Computed values

| formula | symmetry | case | method | remark | result |
|---|---|---|---|---|---|
| AlCoTi₂ | R3m | (112̄0) slab, 8.5 Å film | LDA | doubtful: it includes the strain energy of another functional's geometry | surface energy 1.93 J/m² |
| Al₂Ga₂InP₅ | I4̄m2 | Ga-site Sn, 1 in 6 | HSE06 | - | theoretical widest gap near the Fermi level 1.834 eV; theoretical gap between filled and empty levels 0.000 eV |
| LaSc₅Zn₄ | P4/mmm | (101) slab, 6.5 Å film | vdW-DF3-opt2 | - | work function 3.66 eV |
| Ca₃MnN₃ | Cmcm | neutral vacancy on the Mn sublattice, 56-atom cell | PBEsol | doubtful: the moment doesn't fit the electron count, so bands are partly filled on this k-mesh | net spin moment of the cell 2.182 μB; largest spin moment on one atom 1.184 μB |
| As₄Ga₅InP₂ | Pmm2 | neutral Ga-on-As antisite defect (site 3 of 4), 24-atom cell | r2SCAN | - | mean outward shift of the defect site's first shell of neighbours 0.014 Å; largest shift of a host atom 0.113 Å |
| As₆Ga₈PSb | Cm | As-site Ge (site 4 of 6), 16.7% Ge | HSE06 | - | theoretical widest gap near the Fermi level 0.217 eV; theoretical gap between filled and empty levels 0.000 eV |
| BHf₄In₂N | P3̄m1 | B-site C, 1 in 4 | r2SCAN | - | lattice constant a 3.333 Å; lattice constant c 14.70 Å; mean distance from the doped site to its 6 nearest neighbours 2.269 Å; change in volume per atom -0.940 % |
| Mo₈Ta₃W | Immm | (001) slab, 14.3 Å film | r2SCAN | - | density of states within about 0.2 eV of the Fermi level 0.648 states/eV per atom |
| TaCo8 | I4/mmm | neutral Co vacancy (next to 11 Co and 1 Ta), 27-atom cell, Ta-rich | r2SCAN | - | defect formation energy 1.65 eV |
| InGa6P2As5 | Cm | neutral Ga-on-P antisite (next to 2 Ga and 2 In), 28-atom cell, from the pure elements | PBEsol+D3(BJ) | doubtful: it includes the strain energy of another functional's geometry | defect formation energy 2.00 eV |
| ordered AlP₀.₆₂₅Sb₀.₃₇₅ | Amm2 | P-site Si (site 1 of 4), 1 in 20 | HSE06 | - | theoretical gap between filled and empty levels 0.000 eV |
| Al₂AsIn₃P₄ | C2 | - | r2SCAN | - | volume 23.9 Å³ per atom |
| CdMgTe₄Zn₂ | R3m | neutral vacancy on the Te sublattice (next to 3 Mg and 1 Zn), 32-atom cell | HSE06 | - | theoretical widest gap near the Fermi level 1.464 eV; theoretical gap between filled and empty levels 1.464 eV |
| CoMnV₆ | P4/mmm | neutral vacancy on the Co sublattice, 32-atom cell, from the pure elements | PBEsol | - | defect formation energy 3.85 eV |
| L12 Fe3Ga | Pm-3m | (311) surface, 6.5 Å film | r2SCAN | - | mean distance to the nearest neighbour 2.477 Å; distance between the film's outermost nuclei 5.558 Å; shortest distance between two atoms 2.445 Å |
| Mo₂Ti₃Zn | P4/mmm | - | HSE06 | doubtful: the average over energy may be far from the value at the Fermi level itself, and can even change the other way | density of states within about 0.2 eV of the Fermi level 0.875 states/eV per atom |
| CGaTi₆ | R3̄ | - | r2SCAN | - | energy of formation -0.40 eV per atom |
| Pb₃STe₃Zn | Amm2 | (010) slab, 11.8 Å film | HSEsol | - | ionization potential 5.22 eV |
| AgAs₂CuSr₂ | P6̄m2 | neutral vacancy on the As sublattice (next to 3 Cu), 24-atom cell, from the pure elements | r²SCAN+D4 | - | defect formation energy 4.12 eV |
| Ge₃Mo₈Si₃Ti₂ | P1 | neutral Ti-on-Ge antisite defect (next to 2 Ge and 8 Mo), 32-atom cell, from the pure elements | r²SCAN+SOC | doubtful: it includes the strain energy of another functional's geometry | defect formation energy 0.71 eV |
| MoNbSe₆W | Cm | - | GFN1-xTB (tight binding) | - | density of states within about 0.4 eV of the Fermi level 0.599 states/eV per atom |
| CdInLiSe₃ | P1 | - | MS-B86bl | - | volume 28.0 Å³ per atom |
| CuPt₂Sc₄Zn | R3̄m | (112̄0) slab, 11.5 Å film | r2SCAN | - | density of states within about 0.2 eV of the Fermi level 0.675 states/eV per atom |
| Ag₃KNa₂P₂ | R3̄m | neutral Na interstitial, 32-atom cell, from the pure elements | HSE06 | doubtful: it includes the strain energy of another functional's geometry | defect formation energy 1.30 eV |
| Ir2In3 | P-3m1 | (0001) surface, 22.0 Å film | r2SCAN | - | mean distance to the nearest neighbour 2.728 Å; distance between the film's outermost nuclei 20.42 Å; shortest distance between two atoms 2.715 Å |
| Nb2Pd | I4/mcm | - | WC | - | density of states within about 0.2 eV of the Fermi level 1.132 states/eV per atom |
| FeSiTa | Pnma | Ta-site Ti, 1 in 8 | r²SCAN+SOC | doubtful: it includes the strain energy of another functional's geometry | substitution energy -0.30 eV |
| Fe₈Mn | I4/mmm | - | WC | - | density of states within about 0.2 eV of the Fermi level 1.020 states/eV per atom; spin polarisation near the Fermi level 43.10 %; largest spin moment on one atom 2.075 μB |
| AgCl₃Cs | I4/mmm | neutral vacancy on the Ag sublattice (6-fold site), 40-atom cell, from the pure elements | PBEsol | - | defect formation energy 1.41 eV |
| SnZrGe2O7 | C2 | neutral O vacancy (site 3 of 4), 33-atom cell | HSE06 | - | largest shift of a host atom 0.338 Å |
| GeTe | - | free-standing 2D crystal | vdW-DF3-opt2 | - | ionization potential 4.84 eV |
| NbNiRh | Amm2 | (010) slab, 7.2 Å film | HSEsol | - | work function 4.30 eV |